Simulation summary

DFT-LDA predicts that iron replacing copper (FeCu) in stannite Cu2ZnGeS4 (1 out of 10) has a total spin moment m$_s$ of the cell of 3.074 μB and a maximum local spin moment of 2.539 μB. rVV10 gives oxygen replacing fluorine (O$_\text{F}$) (next to 1 Au) in Au1 Cu1 F5 [C2/c] (1-in-20 replacement) a total spin moment m$_s$ of the cell of 5 μB and a maximum local spin moment of 0.800 μB. DFT (PBEsol) predicts that sulfur replacing oxygen (S$_\text{O}$) (site 1 of 3) in Ba2 La1 O6 Ru1 [P$\bar{1}$] (1-in-24 replacement) (remark: not the ground state) has a total spin moment m$_s$ of the cell of 12 μB and a maximum local spin moment of 1.632 μB. DFT (r2SCAN) gives a neutral missing hydrogen atom (V$_\text{H}$) in Br1 H1 Na2 O1 [P2$_1$/m] (30 atoms per supercell) a total spin moment m$_s$ of the cell of 1 μB and a maximum local spin moment of 0.896 μB. DFT (PBEsol) predicts that selenium replacing sulfur (Se$_\text{S}$) (site 1 of 2) in Mg5 Mn1 S6 [C2/m] (with 4.17% selenium) has a total spin moment m$_s$ of the cell of 20 μB and a maximum local spin moment of 4.332 μB. DFT (PBEsol) predicts that a neutral missing chlorine atom (V$_\text{Cl}$) (site 2 of 3) in a sheet of Cl7 Nb3 Te1 (33 atoms per supercell) has a total spin moment m$_s$ of the cell of 1 μB and a maximum local spin moment of 0.105 μB. vdW-DF2 gives Mn substituting for Cu in Co4NiCu [P-6] (1 in 6) (remark: doubtful) a total spin moment m$_s$ of the cell of 43.72 μB. r2SCAN+D3(BJ) gives bismuth replacing titanium (Bi$_\text{Ti}$) in perovskite CaTiO$_3$ [Pnma] (1-in-8 replacement) (remark: doubtful: the moment doesn't fit the electron count, so bands are partly filled on this k-mesh) a total spin moment m$_s$ of the cell of 0.778 μB and a maximum local spin moment of 0.128 μB. DFT (r2SCAN) predicts that a neutral missing phosphorus atom (V$_\text{P}$) (site 6 of 7) in Al6 B1 P7 [R3m] (42 atoms per supercell) has a total spin moment m$_s$ of the cell of 1 μB. DFT (PBEsol) predicts that gold replacing cadmium (Au$_\text{Cd}$) in chalcopyrite CdSiAs$_2$ [I$\bar{4}$2d] (1-in-10 replacement) (remark: doubtful) has a total spin moment m$_s$ of the cell of 0.294 μB and a maximum local spin moment of 0.039 μB. DFT-LDA gives a neutral missing lithium atom (V$_\text{Li}$) in Br6 Li2 Pd1 [P$\bar{3}$1m] (27 atoms per supercell) (remark: doubtful) a total spin moment m$_s$ of the cell of 0.211 μB and a maximum local spin moment of 0.021 μB. DFT (r2SCAN) gives iridium replacing cobalt (Ir$_\text{Co}$) (3-fold site) in Co2 O4 Rb5 [P$\bar{1}$] (1-in-8 replacement) a total spin moment m$_s$ of the cell of 18 μB and a maximum local spin moment of 2.349 μB. r2SCAN+SOC predicts that vanadium replacing chromium in Cr1 H6 Sc2 [Fm$\bar{3}$m] (1-in-4 replacement) has a total spin moment m$_s$ of the cell of 0.992 μB, a maximum local spin moment of 0.882 μB and a maximum absolute m$_{orb}$ over all atomic sites of 0.008 μB. mBEEF gives cadmium replacing lanthanum (Cd$_\text{La}$) in Ba2 La1 O6 Ta1 [R$\bar{3}$] (1-in-4 replacement) (remark: doubtful) a total spin moment m$_s$ of the cell of 0.998 μB. DFT-LDA gives fluorine replacing oxygen (F$_\text{O}$) (next to 1 Ta) in O6 Ta2 V1 [C2/m] (1-in-24 replacement) a total spin moment m$_s$ of the cell of 13 μB and a maximum local spin moment of 2.685 μB. DFT-LDA gives a neutral missing bromine atom (V$_\text{Br}$) in Br2 Sr2 Te1 [P$\bar{3}$m1] (30 atoms per supercell) a total spin moment m$_s$ of the cell of 1 μB and a maximum local spin moment of 0.030 μB. DFT (PBEsol) gives nickel replacing chromium (Ni$_\text{Cr}$) (site 1 of 2) in Ca1 Cr1 F5 [C2/m] (1-in-4 replacement) (remark: doubtful) a total spin moment m$_s$ of the cell of 0.400 μB and a maximum local spin moment of 2.509 μB. DFT (PBEsol) predicts that a neutral Ge vacancy in HfGeO4 [P4/nbm] (48-atom cell) has a total spin moment m$_s$ of the cell of 4 μB and a maximum local spin moment of 0.669 μB. DFT (PBEsol) gives gadolinium replacing molybdenum (Gd$_\text{Mo}$) in tetragonal SrMoO$_4$ (1-in-4 replacement) a total spin moment m$_s$ of the cell of 4 μB and a maximum local spin moment of 6.592 μB. WC predicts that a neutral missing potassium atom (V$_\text{K}$) (site 2 of 2) in Bi1 Cl6 In1 K2 [R3] (30 atoms per supercell) (remark: doubtful: the moment doesn't fit the electron count, so bands are partly filled on this k-mesh) has a total spin moment m$_s$ of the cell of 0.556 μB and a maximum local spin moment of 0.190 μB. r2SCAN+D3(BJ) gives a neutral missing scandium atom (V$_\text{Sc}$) in Na2 Sc1 Se4 Y1 [P2/m] (32 atoms per supercell) (remark: doubtful: the moment doesn't fit the electron count, so bands are partly filled on this k-mesh) a total spin moment m$_s$ of the cell of 2 μB and a maximum local spin moment of 0.240 μB. LDA (VWN) gives a neutral La vacancy in RbLaS2 [R-3m] (28-atom cell) a total spin moment m$_s$ of the cell of 3 μB and a maximum local spin moment of 0.323 μB. DFT (PBEsol) gives titanium replacing iron (Ti$_\text{Fe}$) in epsilon-FeSi (with 6.25% titanium) a total spin moment m$_s$ of the cell of 2 μB and a maximum local spin moment of 0.402 μB. r2SCAN+D3(BJ) gives a neutral missing nitrogen atom (V$_\text{N}$) (site 2 of 6) in Al5 Ga1 N6 [Amm2] (48 atoms per supercell) a total spin moment m$_s$ of the cell of 1 μB and a maximum local spin moment of 0.052 μB.